At the r2SCAN meta-GGA level, substitutional Sn on an In site with added H near the amorphous HfO$_2$/amorphous In$_2$O$_3$ interface (distance from interface 1 into the amorphous In$_2$O$_3$: 3.0 Å) (remark: one site in one model; shallow levels aren't counted; includes a wider rearrangement of the stack) shows a stable charge with the Fermi level at the VBM of amorphous In2O3 of 4 e and a stable charge with the Fermi level at the CBM of amorphous In2O3 of 2 e.